DFT results

Within transition-state theory on optB88-vdW//r²SCAN+rVV10, the reaction O-[C3H9Si]* + AlMe3 → O-AlMe2* + [C3H9Si]Me (AlMe3 = trimethylaluminium) at a full inhibitor layer of (dimethylamino)trimethylsilane (bound by SiMe3(NMe2) + H* → SiC3H9* + C2H7N; 2.8 per nm²) on amorphous SiO2 with 4.1 OH per nm² (1.45 nm² cell, gas at 10 Pa) (remark: not checked against measurements; one patch of a glass that a learned potential made; the slab has a lower form; with estimated vibrations) is found to have a log10 of the rate constant of the reaction from the adsorbed state in s⁻¹ (250 °C) of -8.0.

The reaction [C5H7O2]* + Hf(OiPr)4 → OiPr* + [C5H7O2]Hf(OiPr)3 (Hf(OiPr)4 = tetraisopropoxohafnium) at a full inhibitor layer of acetylacetone (enol) (bound by Hacac + NH2* → C5H7O2* + NH3; 3.4 per nm²), less one molecule per cell, on amorphous Si3N4 with 4.3 NH2 and 4.3 NH per nm² (1.16 nm² cell, gas at 10 Pa) was studied in transition-state theory on HSE06-D3(BJ)//r²SCAN+rVV10 (remark: not checked against measurements; crowded by its periodic images; its edge-sharing tetrahedra may be unusually reactive; one patch of a glass that a learned potential made; the slab has a lower form; with estimated vibrations), where its log10 of the rate constant of the reaction from the adsorbed state in s⁻¹ (250 °C) equals -18.4.

The reaction Mo(MeCp)(CO)2(NO) → Mo(MeCp)(CO)(NO)* + CO (Mo(MeCp)(CO)2(NO) = dicarbonyl(methylcyclopentadienyl)(nitrosyl)molybdenum) on model native oxide of Cu: Cu2O(100), bridging OH coverage 5.6 per nm² (1.43 nm² slab cell, gas phase at 10 Pa) was studied in transition-state theory on optB88-vdW//r²SCAN+rVV10 (remark: r2SCAN+rVV10 missed its lab check on sticking probabilities; with estimated vibrations), where its log10 of the rate constant of the reaction from the adsorbed state in s⁻¹ (250 °C) equals -1.9.

The reaction Mo(CO)6 → Mo(CO)5* + CO at a full inhibitor layer of hexafluoroacetylacetone (enol) (bound by Hhfac + OH* → C5HO2F6* + H2O; 2.7 per nm²) on amorphous Al2O3 film surface with an areal OH density of 7.2/nm² (1.11 nm² slab cell, gas phase at 10 Pa) was studied in transition-state theory on rev-vdW-DF2//r²SCAN+rVV10 (remark: not checked against measurements; from a constrained structure, not a true saddle; one patch of a glass that a learned potential made; the slab has a lower form; with estimated vibrations), where its log10 of the rate constant of the reaction from the adsorbed state in s⁻¹ (250 °C) equals -57.0.

The reaction Si(nBu)(OH)3 → Si(nBu)(OH)2* + OH* (Si(nBu)(OH)3 = butyltrihydroxysilane) on amorphous HfO2 film surface with an areal OH density of 6.7/nm² (1.19 nm² slab cell, gas phase at 10 Pa) was studied in transition-state theory on optB88-vdW//r²SCAN+rVV10 (remark: r2SCAN+rVV10 missed its lab check on sticking probabilities; one patch of a glass that a learned potential made; other bonds change too; with estimated vibrations), where its log10 of the rate constant of the reaction from the adsorbed state in s⁻¹ (250 °C) equals 5.3.